Simulation summary

Formula  Case  Theory  Remark  Result
Al(CH3) adsorbed on the Al/Ni termination of NiAl(110)  -  rev-vdW-DF2  -  net Bader charge on the adsorbate 0.85 e; work function change on adsorption (one adsorbate per 0.94 nm²) -0.36 eV; highest harmonic wavenumber of the adsorbate 3020 cm-1
the gas-phase ion-pair formation e⁻ + ZnMe(iPr) → Zn(iPr)⁺ + CH3⁻ + e⁻  -  PBE0-D3(BJ)//ωB97X-D3(BJ)  not checked against measurements  thermochemical threshold energy at 0 K 9.71 eV
bare Si(100), with buckled dimers (p(2×2))  Cl atom (bonded to P; one of 3 alike) of intact adsorbed PCl3, coverage 0.85 per nm²  r2SCAN ΔSCF on r2SCAN+rVV10 geometries  its lab check passed, but had no case like this; at best metastable, as a reacted form is lower; less sure, as electrons probably drifted into a level that the hole pulls down  core-level Cl 2p3/2 binding energy (from the vacuum level of the adsorbate-free surface, calibrated to one measured line) 205.22 eV
Pbcn-phase HfO2 supercell with substitutional doping of 6.25 Al per 100 cations and 3.12 F per 100 anions  zero pressure, one Hf30Al2O62F2 SQS  r2SCAN+rVV10  not checked against measurements  shortest edge of the pseudocubic cell 4.877 Å; middle edge of the pseudocubic cell 5.174 Å; longest edge of the pseudocubic cell 5.684 Å
amorphous InGaZnO4 bearing 6.9 OH groups per square nanometer  Hf atom (bonded to 3 N and 5 C, and to O of the surface) of intact adsorbed HfCp(NMe2)3, 0.86 nm⁻² coverage  PBEsol ΔSCF on r2SCAN+rVV10 geometries  its lab check passed, but had no case like this; one small patch, and a learned potential made the glass; the surface is metastable, as it has a lower form; its calibration, in a metal, may not carry over; less sure for a transition metal in a compound  core-level Hf 4f7/2 binding energy (from the vacuum level of the adsorbate-free surface, calibrated to one measured line) 20.49 eV
Hf0.5Zr0.5O2 with the monoclinic P21/c structure and dual cation substitution by Al (12.5%) and Ta (12.5%)  zero pressure, one Hf12Zr12Al4Ta4O64 SQS  r2SCAN+rVV10  not checked against measurements  shortest edge of the pseudocubic cell 5.054 Å; middle edge of the pseudocubic cell 5.081 Å; longest edge of the pseudocubic cell 5.287 Å
amorphous Hf2Si2O5N2  reaction Hf-N + H2O → Hf-OH + H-N of one molecule with one Hf-N bond, at one 2.08 Å bond picked as typical, with the attacked Hf bonded to 5 O and 2 N, and the leaving N to 1 Si and 2 Hf at angles of 106° and 122° to the bond  r2SCAN+rVV10  a learned potential made the glass; other bonds change too  zero-point correction to the energy of the molecule beside the bond before it reacts (relative to the free gas and the empty glass) 0.08 eV
gaseous [InFCl2]2  -  PBE0-D3(BJ)  -  dipole moment 0.02 D; HOMO energy -9.59 eV; calculated HOMO-LUMO gap 6.47 eV; zero-point energy 24.3 kJ/mol; standard entropy at 298 K 481 J/(mol K); harmonic wavenumber of the strongest infrared band 435 cm-1